## the aqueous oxidation of the Si-Si bond of SiH2(OH)-Si(GeH3)3 (a cluster model of SiGe) by HO2⁻, 3 further explicit waters, etchant at 1 mol/L, multistep oxidation
ωB97M-V/C-PCM//B3LYP-D4 results
remark: this method missed its lab check
relative Gibbs energy of the pre-reactive complex (25 °C, separated reactants as zero): -12.3 kJ/mol
relative Gibbs energy of TS1 (Si-O formation, 25 °C, separated reactants taken as zero): 13.1 kJ/mol
Gibbs energy of the addition intermediate at 25 °C measured from the isolated reactants: -10.2 kJ/mol
ΔG(25 °C) for separated reactants → TS2 (Si–Si and O–O cleavage with Si–O formation and H transfer): -6.9 kJ/mol
Gibbs energy ΔG of the post-reactive complex relative to the reactants at infinite separation (25 °C): -516.4 kJ/mol

## Si-Si bond scission in adsorbed Si2 to give 2 Si* on Ru(10-15)
harmonic transition-state theory on r²SCAN+rVV10//rev-vdW-DF2 results
remark: the same calculation in rev-vdW-DF2 missed its lab check on barriers
log10 of the reverse rate coefficient in s⁻¹ per surface site at 300 °C, for unit coverages of the reacting species: 2.7

## InP:C (F-43m, [C] = 1.2×10²¹ cm⁻³, 6.25% of the In sublattice), periodic array of neutral dopants, at the undoped r2SCAN+rVV10 lattice, site symmetry 3m, no spin-orbit coupling
HSE06 on r²SCAN geometries results
remark: not checked against measurements; another form is close in energy, and other methods may prefer it; the valence band edge is ill-defined
calculated center of gravity of the majority-spin in-gap impurity band relative to the valence-band maximum: 0.35 eV
calculated offset from the valence band maximum to the bottom of the majority-spin in-gap dopant band: 0.20 eV
calculated highest energy of the dopant-induced gap band in the majority spin channel with respect to the VBM: 0.52 eV
occupation of the spin-up (majority) impurity band in the bandgap: 100 %
projection of the spin-up (majority) in-gap impurity band onto the C atom: 25 %
in-gap IB weight on the NN atoms of C (majority spin, ↑): 25 %

## neutral Ir atom interacting with a neutral Bi atom in vacuum, collision treated classically, repulsive wall only, lowest state found, as a function of relative translational energy
scalar-relativistic ωB97M-V results
remark: not checked against measurements
momentum-transfer cross section at 100 eV: 6.12 Å²
momentum-transfer cross section at 300 eV: 4.09 Å²
momentum-transfer cross section at 1000 eV: 2.41 Å²
momentum-transfer cross section at 3000 eV: 1.39 Å²

## 4H-SiC, oxygen in an interstitial position neighboring a phosphorus substitutional on silicon, 4H polytype, charge 0, spin 1/2, on the hexagonal site of Si, about Cs symmetry, nucleus: Si with 4 C at 1.88 to 1.90 Å, 2.71 Å from the atom with the most spin, mean of 2 alike
HSE results
remark: this charge is never the stable one; the isotropic part lacks core polarization
A_iso(²⁹Si): -30.2 MHz
axial spin-dipolar term b of the ²⁹Si A-tensor (A∥ = a_iso + 2b): -0.80 MHz

## a-Ta2O5 (4.7 OH/nm²), bis(ethylcyclopentadienyl)ruthenium adsorbed on a full inhibitor layer of (dimethylamino)trimethylsilane (bound by SiMe3(NMe2) + H* → SiC3H9* + C2H7N; 3.9 per nm²), surface cell area 1.27 nm²
rev-vdW-DF2//r²SCAN+rVV10 results
remark: not checked against measurements; crowded by its periodic images; one patch of a glass that a learned potential made; the slab has a lower form
ΔE_ads for the molecularly adsorbed state (negative = stable): -0.75 eV

## gas-phase reaction AlBr2Cl → AlBr2 + Cl
a collision-limit estimate on ωB97M-V//PBE0-D3(BJ) with Lindemann falloff results
remark: not checked against measurements
log10 of the upper limit to the rate constant in s⁻¹ at 300 °C in 100 Pa of N2: -29.7

## bare TiN(100) slab, HfCl4 adsorbed on a full inhibitor layer of butanethiol (bound by BuSH → C4H9S* + ½ H2; 5.6 per nm²), surface cell area 1.78 nm²
optB88-vdW//r²SCAN+rVV10 results
remark: not checked against measurements; the reference layer relaxed to a lower form
ΔE_ads for the molecularly adsorbed state (negative = stable): -0.44 eV

## vacant O site near the boundary between non-crystalline La2O3 and non-crystalline SiO2, 0.5 Å into the amorphous La2O3 from interface 1, total charge 0, reaction: the O vacancy + H2 → 2 H on its cations
RPBE results
remark: one path at one site in one model; not checked against measurements
activation energy of the forward reaction: 0.13 eV
activation energy for the reverse reaction, E_a,r: 0.88 eV
reaction energy (negative = exothermic): -0.75 eV

## TiAl3 in I4/mmm, vacancy-assisted iron migration, substitutional on the Al site, paired with V_Al
r²SCAN results
remark: this method missed its lab check; an upper bound
Q at fixed vacancy concentration: 0.92 eV

## anatase TiO2 in I41/amd, interstitial Mo
r²SCAN with HSE06 band edges results
remark: a lower state may be missing; less sure for a partly filled d or f shell; an unsure finite-size correction; the host's gap is unsure
(+6/+5) CTL above the VBM: 1.95 eV
(+6/+5) CTL below the CBM: 1.68 eV
(+5/+4) CTL above the VBM: 2.43 eV
(+5/+4) CTL below the CBM: 1.20 eV
(+4/+3) CTL above the VBM: 2.73 eV
(+4/+3) CTL below the CBM: 0.91 eV

## Al3Sc in Pm-3m, P bound to the Sc vacancy, P coordinated by 8 Al and 1 Sc
PBEsol on rescaled r²SCAN geometries results
remark: not checked against measurements
E_b of interstitial P to the vacancy (no ZPE, E_b > 0 for attraction): 1.63 eV
P–vacancy binding energy (relative to interstitial P, positive for attraction, with r2SCAN ZPE correction): 1.64 eV